[r²SCAN] SrRh₆SiP₃ (space group P6̄m2): mean interband ε2 from 800 to 2500 nm = 27
[r2SCAN+U] calcium manganese tin oxide CaMnSnO₄ (space group Imma): quadrupole coupling size (Mn) = 42.1 MHz, highest NQR line (Mn) = 11.9 MHz, field gradient Vzz (Sn) = -10.7 ×10²¹ V/m², field gradient's asymmetry (Sn) = 0.76
[r²SCAN] copper vanadium oxide Cu₂VO₅ (space group Pnnm): electrons per atom (filled shells, Cu 3d) = 9.1, band centre from the valence band top (filled shells, Cu 3d) = -2.59 eV, electrons per atom (filled shells, V 3d) = 2.9, band centre from the valence band top (filled shells, V 3d) = -3.73 eV, electrons per atom (filled shells, O 2p) = 4.9, band centre from the valence band top (filled shells, O 2p) = -3.32 eV
[HSE] Cs2CuBr7 (space group I4/mmm): calculated least direct gap = 1.16 eV, calculated band gap with spin-orbit coupling = 1.14 eV
[r2SCAN+rVV10 shifted to the HSE06 gap] Ba(OH)Br·4H₂O (space group P1̄): refractive index at 589 nm (at 36° from b) = 1.60, refractive index at 589 nm (nearly perpendicular to the ab plane) = 1.61, refractive index at 589 nm (at 35° from a) = 1.62
[r²SCAN] ordered Ba₀.₇₅Sr₀.₂₅Zn₂ (space group P3m1): reflectance (450 nm) = 57 %, reflectance (550 nm) = 58 %, reflectance (633 nm) = 57 %, reflectance (650 nm) = 57 %
[r2SCAN+rVV10] C₈H₉NO₂ (space group P2₁/c): energy above hull = 250 meV/atom, cohesive energy = 4.84 eV/atom, density = 1.47 g/cm³
[r²SCAN] SrCu3Zn (space group Imma): width of hyperbolic range = 0.00 eV, mean interband ε2 from 800 to 2500 nm = 38